First-principles data

Ba3Zn (P4/mmm)
functional: r2SCAN
E_coh: 2.00 eV atom⁻¹
density of states at the Fermi energy: 0.81 per eV per atom
γ_band: 7.64 mJ/(mol K²)
crystallographic density D_x: 4.01 g cm⁻³

K2PaPuO6 (P4/mmm)
functional: r2SCAN
E_coh: 5.91 eV atom⁻¹
crystallographic density D_x: 6.73 g cm⁻³

Tl2PuS2Cl2 (Cmcm)
functional: r2SCAN+rVV10
E_coh: 3.85 eV atom⁻¹
crystallographic density D_x: 6.53 g cm⁻³

BaLa2Rh (R3m)
functional: r2SCAN
E_coh: 4.28 eV atom⁻¹
density of states at the Fermi energy: 0.75 per eV per atom
γ_band: 7.04 mJ/(mol K²)
crystallographic density D_x: 5.36 g cm⁻³